First-principles data

When Y8Ge3I8 (space group P-1, triclinic) is calculated with r²SCAN+rVV10, the net magnetization is 0.00 μB per atom.
We ran r²SCAN+rVV10 on vanadium(II) chloride (space group Pnnm, orthorhombic) and found that its net magnetization is 0.00 μB per atom.
We ran DFT (PBE) on CaFe2B2 (space group I4/mmm) and found that its net magnetization is 0.34 μB per atom.
We ran r²SCAN+rVV10 on Na4O(OH)2 (space group C2/m) and found that its net magnetization is 0.00 μB per atom.
We ran r2SCAN meta-GGA on KB2H7 (space group C2, monoclinic) and found that its net magnetization is 0.00 μB per atom.
When ScUO4 (space group P4/mmm, tetragonal) is calculated with r2SCAN meta-GGA (remark: the magnetic order is undecided), the net magnetization is 0.17 μB per atom.
When Be2SiO4 (space group I-4) is calculated with HSE06 hybrid DFT, the net magnetization is 0.00 μB per atom.
When LiEuCl3 (space group Cmcm, orthorhombic) is calculated with r2SCAN meta-GGA (remark: the magnetic order is undecided), the net magnetization is 1.40 μB per atom.